Computed values

Within rev-vdW-DF2, Ba2 Ca1 Sr1 (11-20) [R3m, No. 160] (6.2 Å film) (remark: doubtful: the cells may differ in a second way, such as a distortion that only some of them made, so their differences needn't come from the stated change) is found to have an average DOS within approximately ±0.2 eV of the Fermi level of 1.627 states/eV per atom.
A (001) film of Nb2Ru (about 10 Å thick) was studied in PBEsol+SOC, where its average DOS within approximately ±0.2 eV of the Fermi level equals 1.497 states/eV per atom.
Within PBEsol, Bi1 In1 (1 0 0) [P4/nmm, No. 129] (9.8 Å film) (remark: doubtful) is found to have an average DOS within approximately ±0.2 eV of the Fermi level of 0.395 states/eV per atom.
The (110) surface of Ti4CO [I41md] (7.4 Å film) was studied in HISS, where its average DOS within approximately ±0.2 eV of the Fermi level equals 0.508 states/eV per atom.
Within PBEsol, Al1 As2 In2 P1 (10-10) [P-3m1, No. 164] (13.4 Å film) is found to have an average DOS within approximately ±0.2 eV of the Fermi level of 0.274 states/eV per atom.
Cu1 In3 La3 Pt2 (10-10) [P-62m, No. 189] (20.0 Å film) was studied in HISS, where its average DOS within approximately ±0.2 eV of the Fermi level equals 0.522 states/eV per atom.
Within LDA, a sheet of CoPS3 [C2/m] (2 layers) is found to have an average DOS within approximately ±0.2 eV of the Fermi level of 0.132 states/eV per atom.
Within PBEsol, Ca3 Fe1 N3 (0 0 1) [Cmcm, No. 63] (9.9 Å film) is found to have an average DOS within approximately ±0.2 eV of the Fermi level of 0.383 states/eV per atom, a spin polarisation in the vicinity of the Fermi level of 11.61 % and a largest local magnetic moment (spin contribution) of 1.584 Bohr magnetons.
Within PBEsol, Ce2 Ni2 Sn1 (0 0 1) [Immm, No. 71] (3.9 Å film) is found to have an average DOS within approximately ±0.2 eV of the Fermi level of 2.913 states/eV per atom, a spin polarisation in the vicinity of the Fermi level of 88.64 % and a largest local magnetic moment (spin contribution) of 0.906 Bohr magnetons.
Within PBEsol, As1 N1 Zr2 (1 1 0) [P4/mmm, No. 123] (10.1 Å film) is found to have an average DOS within approximately ±0.2 eV of the Fermi level of 0.467 states/eV per atom.
Within HSE06, Ca1 La2 Pd1 Pt2 Sn3 (1 1 0) [Amm2, No. 38] (7.9 Å film) (remark: doubtful) is found to have an average DOS within approximately ±0.2 eV of the Fermi level of 0.435 states/eV per atom.
A thin film exposing the (100) face of Au1 Ga2 In1 La1 (about 9 Å thick ({100} on the underlying tetragonal axes), with Sn for the outermost Ga) was studied in MS-B86bl, where its average DOS within approximately ±0.2 eV of the Fermi level equals 0.390 states/eV per atom.
Mg2Ag3In [P-3m1] was studied in r²SCAN+D3(BJ)-ATM, where its average DOS within approximately ±0.2 eV of the Fermi level equals 0.223 states/eV per atom.
Within HSE06, a thin film exposing the (100) face of Al2 Au2 Sr1 (about 9 Å thick (on the ordered crystal's own axes)) is found to have an average DOS within approximately ±0.2 eV of the Fermi level of 0.488 states/eV per atom.
Co1 La1 Sb2 (1 0 0) [P4/nmm, No. 129] (10.9 Å film) was studied in r2SCAN, where its average DOS within approximately ±0.2 eV of the Fermi level equals 0.566 states/eV per atom, its spin polarisation in the vicinity of the Fermi level equals -31.02 % and its largest local magnetic moment (spin contribution) equals 1.514 Bohr magnetons.
Within r2SCAN, the (11-20) surface of Ge3Si6C [R3m] (5.6 Å film) (remark: doubtful: the cells may differ in a second way, such as a distortion that only some of them made, so their differences needn't come from the stated change) is found to have an average DOS within approximately ±0.2 eV of the Fermi level of 0.243 states/eV per atom.
Within vdW-DF-cx, As2 Ca1 Y2 (1 0 0) [P4/mbm, No. 127] (11.6 Å film) is found to have an average DOS within approximately ±0.2 eV of the Fermi level of 0.494 states/eV per atom.
Within PBEsol, Pd3 S1 [Cmcm, No. 63] is found to have an average DOS within approximately ±0.2 eV of the Fermi level of 0.385 states/eV per atom.
Within rMS-RPBEl, the (110) surface of IrAl3 [Pnma] (7.8 Å film) is found to have an average DOS within approximately ±0.2 eV of the Fermi level of 0.348 states/eV per atom.
Within HSE06, Cu2 Ni1 Rh1 [R-3m, No. 166] is found to have an average DOS within approximately ±0.2 eV of the Fermi level of 0.219 states/eV per atom, a spin polarisation in the vicinity of the Fermi level of 20.61 % and a largest local magnetic moment (spin contribution) of 1.104 Bohr magnetons.
Within BLYP, Ge2 W1 Zr2 (1 0 0) [P4/mbm, No. 127] (6.8 Å film) is found to have an average DOS within approximately ±0.2 eV of the Fermi level of 0.996 states/eV per atom.
Within r2SCAN, L21 ThAu2In (1 1 0) (10.0 Å film) (remark: doubtful) is found to have an average DOS within approximately ±0.2 eV of the Fermi level of 0.554 states/eV per atom.
Within PBEsol, Sr2AlO4 [I4/mmm] is found to have an average DOS within approximately ±0.2 eV of the Fermi level of 1.050 states/eV per atom, a VRH shear modulus G of 60.84 GPa, a VRH Young's modulus of 156.6 GPa, an elastic modulus C11 of 204.0 GPa, an elastic modulus C12 of 60.52 GPa and an elastic modulus C13 of 89.82 GPa.
Al5 Hf1 Rh2 (1 0 0) [I4/mmm, No. 139] (6.1 Å film) was studied in HSE06, where its average DOS within approximately ±0.2 eV of the Fermi level equals 0.484 states/eV per atom.